Simulation summary

| formula | space group | theory | principal EFG component V$_{zz}$ at the S site [×10²¹ V/m²] | asymmetry parameter η of the S EFG tensor | S quadrupolar coupling constant C$_Q$ (absolute value) [MHz] | frequency of the uppermost S NQR line [MHz] |
|---|---|---|---|---|---|---|
| Sn4SF6 | Cmc21 | r2SCAN+rVV10 | -6.20 | 0.79 | 10.4 | 5.72 |